Calculated properties

| compound | case | theory | remark | log10 of the prefactor of the reaction from the adsorbed state in s⁻¹ at 250 °C | lg(k/s⁻¹) for the reaction starting from the adsorbed state, 250 °C |
|---|---|---|---|---|---|
| amorphous SiO2 with 4.1 × 10¹⁴ F atoms/cm² | reaction HfCp(NMe2)3 → Hf(C5H5)(NMe2)2* + NMe2* (opening one of the surface's Si-O bonds; HfCp(NMe2)3 = (cyclopentadienyl)tris(dimethylamido)hafnium), supercell area 1.45 nm², p_gas = 10 Pa | transition-state theory on r²SCAN+rVV10 | this method missed its lab check on sticking probabilities; one patch of a glass that a learned potential made; the slab has a lower form; with estimated vibrations | 13.1 | 12.9 |
| clean W(110) surface | reaction [C2H5O]* + HfCp(NMe2)3 → NMe2* + [C2H5O]Hf(C5H5)(NMe2)2 (HfCp(NMe2)3 = (cyclopentadienyl)tris(dimethylamido)hafnium) at a full inhibitor layer of ethanol (bound by EtOH → C2H5O* + ½ H2; 6.7 per nm²), less one molecule per cell,, supercell area 1.48 nm², p_gas = 10 Pa | transition-state theory on r²SCAN+rVV10 | not checked against measurements; a structure isn't fully relaxed; from a constrained structure, not a true saddle; the reference layer relaxed to a lower form; with estimated vibrations | 8.2 | -28.2 |